- Ge₃Ti₅ (P6₃/mcm, #193): HSE03 density of states within about 0.4 eV of the Fermi level 0.491 states/eV per atom
- ordered Sc₀.₅Al₀.₅N (P3m1, #156), germanium atom occupying an aluminum lattice site (site 1 of 2), 1-in-8 replacement: PBEsol substitution energy 3.65 eV
- Br₃CdTl (Pnma, #62), (001) surface, 15.2 Å thick layer: HSE06 mean distance to the nearest neighbour 2.846 Å, distance between the film's outermost nuclei 14.30 Å, shortest distance between two atoms 2.666 Å
- AgAlSSe (I2₁2₁2₁, #24), chlorine atom occupying a selenium lattice site, 1-in-8 replacement: HSE06 calculated widest gap near the Fermi level 2.217 eV, calculated gap between filled and empty levels 0.000 eV
- NaTl2CrCl6 (P-3m1), (10-10) surface, 17.9 Å film: r2SCAN largest spin moment on one atom 2.818 μB
- ordered MoS₀.₆Se₁.₄ (Cm, #8), two-dimensional (2D) nanosheet, number of layers: 2: LDA electron effective mass 0.51 m_e
- CrZn₃Zr₄ (P4/mmm, #123), (110) surface, 4.6 Å thick layer: LDA (remark: doubtful: it includes the strain energy of another functional's geometry) surface energy 2.16 J/m2
- AuCaGaIn (C2/m, #12), (100) surface, 10.4 Å thick layer: BEEF-vdW (remark: doubtful) density of states within about 0.2 eV of the Fermi level 0.389 states/eV per atom
- Fe₅PdPt₄ (P2/m, #10), chromium atom occupying an iron lattice site (next to 4 Fe, 2 Pd and 6 Pt), 1-in-20 replacement: PBEsol (remark: doubtful) density of states within about 0.4 eV of the Fermi level 0.774 states/eV per atom, spin polarisation near the Fermi level -37.93 %, net spin moment of the cell 58.1 μB, largest spin moment on one atom 2.937 μB
- TiMo3 (Immm), (010) surface, 8.8 Å film: BEEF-vdW work function 4.63 eV
- Cu₂HfPd₅ (I4/mmm, #139): PBEsol density of states within about 0.2 eV of the Fermi level 0.196 states/eV per atom, shear modulus (Hill average) 75.29 GPa, Young's modulus (Hill average) 199.9 GPa, elastic constant C11 288.2 GPa, elastic constant C12 122.5 GPa, elastic constant C13 172.6 GPa
- AgCaGe₂ (P2₁/m, #11): PET-OMat-S (machine-learned potential) (remark: without LO-TO splitting) highest zone-center phonon 227 cm-1
- Au₂CuGaSc₄ (R-3m, #166), (11-20) surface, 7.0 Å thick layer: HSE12s work function 3.81 eV
- Fe2P-type Pd₂Si: r2SCAN lattice constant a 6.495 Å, lattice constant c 3.474 Å [lab value: a = 6.493 Å (Fe2P type)]
- Au₂Cd₃Se₁₂Te₆Zn₁₃ (P1, #1), pair in the far arrangement: r2SCAN+rVV10+SOC (remark: doubtful: it includes the strain energy of another functional's geometry) interaction energy of the pair (negative for attraction) 0.057 eV
- Ge₂Pd₃Zr (Pmc2₁, #26), sodium atom occupying a zirconium lattice site, 1-in-4 replacement: optB88-vdW density of states within about 0.4 eV of the Fermi level 0.477 states/eV per atom
- MgPbSe₃Sn (P3m1, #156), (11-20) surface, 4.1 Å thick layer: HSE06 calculated smallest direct gap 2.732 eV
- SeTeW (Pmmn, #59), two-dimensional (2D) nanosheet, 1 layer thick: PET-OMat-S (machine-learned potential) (remark: doubtful: it includes the strain energy of another functional's geometry) formation energy -0.30 eV/atom
- BaLa₂O₆Sr₃ (C2, #5): r2SCAN volume 17.7 Å³/atom
- GeMoSi₇W₃ (Imm2, #44), neutral germanium-on-silicon antisite (site 2 of 5), 36-atom cell, μi = μi(pure element): r2SCAN formation energy 0.77 eV
- Mo3VS6Se2 (P-6m2): TASK largest spin moment on one atom 1.215 μB
- FeTi2O5 (Cmcm), (001) surface, 15.0 Å film: PBEsol+DMFT largest lasting moment of a d shell in the paramagnet 3.836 μB, largest instantaneous moment of a d shell 3.866 μB
- BaAgBi (P63/mmc), Cs substituting for Ba, 1 in 8: GAM substitution energy 1.16 eV
- FePd8 (I4/mmm): r2SCAN density of states within about 0.2 eV of the Fermi level 0.785 states/eV per atom, spin polarisation near the Fermi level -49.90 %, largest spin moment on one atom 3.616 μB
- CdNaPS₄ (I-4, #82), (100) surface, 12.8 Å thick layer: TASK calculated band gap 3.63 eV
- B₂Ir₃Lu (P6/mmm, #191), neutral boron vacancy, 36-atom cell, μi = μi(pure element): r2SCAN+SOC (remark: doubtful: it includes the strain energy of another functional's geometry) formation energy 0.43 eV
- Ti3Ni2Si3 (Cmcm), neutral Ni vacancy, 48-atom cell: r2SCAN largest shift of a host atom 0.226 Å
- AsNa₂Tl (P2₁/m, #11), (010) surface, 11.3 Å thick layer: HSE06 calculated band gap 0.88 eV
- GeN₂Zn (R3m, #160), (11-20) surface, 9.6 Å thick layer: LDA (remark: doubtful: it includes the strain energy of another functional's geometry) surface energy 1.43 J/m2
- Ge₄Hf₃Ti₄Zr (Amm2, #38): r2SCAN density of states within about 0.4 eV of the Fermi level 0.861 states/eV per atom, energy of mixing from HfTiGe and ZrTiGe in the I4/mmm structure 0.906 meV/atom
- AgBS2 (C2/c), (001) surface, 6.9 Å film: HSE06 ionization potential 6.95 eV
- B₂Fe (P6₃/mmc, #194), (10-10) surface, 4.8 Å thick layer: r2SCAN work function 4.38 eV